Simulation summary

r²SCAN run on rhombohedral NbLiO3(11-20) surface in R3c (remark: on (11−20), C next to Nb, H to O) finished: E_a(CH4* dissociation, r2SCAN) = 1.65 eV, r²SCAN barrier height E_b for dissociative chemisorption of gaseous CH4 = 1.486 eV, r²SCAN transition state energy for dissociative chemisorption of CH4 = 1.49 eV
r²SCAN run on rhombohedral Al8ZrC7(0001) surface in R-3m (remark: on the second side of (0001), C next to Al, H to Al and C) finished: E_a(CH4* dissociation, r2SCAN) = 1.35 eV, r²SCAN barrier height E_b for dissociative chemisorption of gaseous CH4 = 1.288 eV, r²SCAN transition state energy for dissociative chemisorption of CH4 = 1.29 eV
r²SCAN run on orthorhombic Ti5Sb(010) surface in Cmmm (remark: on the Ti side of (010), next to Ti) finished: E_a(CH4* dissociation, r2SCAN) = 0.67 eV, r²SCAN barrier height E_b for dissociative chemisorption of gaseous CH4 = 0.576 eV, r2SCAN energy of CH4 fragments coadsorbed on neighboring sites = -0.99 eV, r²SCAN transition state energy for dissociative chemisorption of CH4 = 0.58 eV
r²SCAN run on hexagonal MnScGe(11-21) surface in P-62m (remark: on the MnGe side of (11−21), C next to Mn, H to Mn and Sc) finished: E_a(CH4* dissociation, r2SCAN) = 0.95 eV, r²SCAN barrier height E_b for dissociative chemisorption of gaseous CH4 = 0.715 eV, r²SCAN transition state energy for dissociative chemisorption of CH4 = 0.72 eV
r²SCAN run on wurtzite-derived Mg2PN3(100) surface (remark: on (100), C next to Mg, H to Mg and N) finished: E_a(CH4* dissociation, r2SCAN) = 0.71 eV, r²SCAN barrier height E_b for dissociative chemisorption of gaseous CH4 = 0.553 eV, r²SCAN transition state energy for dissociative chemisorption of CH4 = 0.55 eV
r²SCAN run on trigonal Nb2MnBa3O9(01-12) surface in P-3m1 (remark: on (01−12), C next to Ba and Mn, H to O) finished: E_a(CH4* dissociation, r2SCAN) = 1.56 eV, r²SCAN barrier height E_b for dissociative chemisorption of gaseous CH4 = 1.401 eV, r²SCAN transition state energy for dissociative chemisorption of CH4 = 1.40 eV
r²SCAN run on orthorhombic Ti2CaN3(010) surface in Immm (remark: on (010), C next to Ca, H to Ca and N) finished: E_a(CH4* dissociation, r2SCAN) = 1.09 eV, r²SCAN barrier height E_b for dissociative chemisorption of gaseous CH4 = 0.935 eV, r²SCAN transition state energy for dissociative chemisorption of CH4 = 0.93 eV
r²SCAN run on orthorhombic YbLiSb(210) surface in Pnma (remark: on (210), C next to Li and Yb, H to Li, Sb and Yb) finished: E_a(CH4* dissociation, r2SCAN) = 1.51 eV, r²SCAN barrier height E_b for dissociative chemisorption of gaseous CH4 = 1.295 eV, r²SCAN transition state energy for dissociative chemisorption of CH4 = 1.30 eV